Calculated properties

Compound & Symmetry & Case & Theory & Remark & Solute-vacancy binding energy (positive if they attract) [eV] \\
\hline
IrSi (iridium monosilicide) & Pnma, no. 62 & vacancy-mediated migration of Ag, substitutional on the Ir site, paired with an Ir vacancy, b < a < c setting & PBEsol on r2SCAN geometries & not checked against measurements & 0.06 \\
TiSi2 (titanium disilicide) & Cmcm, no. 63 & vacancy-mediated migration of Hf, on the Ti site, paired with a V_Ti, axes a < c < b & r²SCAN & not checked against measurements & 0.05 \\
RhSi & Pnma & Ag migration by the vacancy mechanism, on Si's site, paired with a vacancy of Si, axes b < a < c & RPBE on r2SCAN geometries & not checked against measurements & 0.49 \\
VN (vanadium nitride) & P-6m2, no. 187 & vacancy-mediated migration of Bi, occupying the N lattice site, associated with a missing N atom & RPBE on r2SCAN geometries & not checked against measurements; a structure wasn't relaxed in its final electronic state & 0.94 \\
AlSc & Pm-3m, no. 221 & vacancy-mediated migration of Bi, occupying the Al lattice site, associated with a missing Al atom & PBEsol on r2SCAN geometries & not checked against measurements & 0.35 \\
NiSi & Pnma & Rh migration by the vacancy mechanism, starting from Rh on Si's site and a vacancy of Si, whose lowest pair has Rh moved to Ni's site, axes b < a < c & RPBE on r2SCAN geometries & not checked against measurements; may not be converged with the cell's size; the host rearranges differently round the pair and the lone vacancy & 0.55 \\
TaN (tantalum nitride) & P-6m2, no. 187 & vacancy-mediated migration of Cd, occupying the N lattice site, associated with a missing N atom & optB86b-vdW on r2SCAN geometries & not checked against measurements; may not be converged with the cell's size; a structure wasn't relaxed in its final electronic state; the host rearranges differently round the pair and the lone vacancy & 0.87 \\
AlIr & Pm-3m, no. 221 & vacancy-mediated migration of vanadium, occupying the Al lattice site, associated with a missing Al atom & PBEsol on r2SCAN geometries & not checked against measurements & 0.02 \\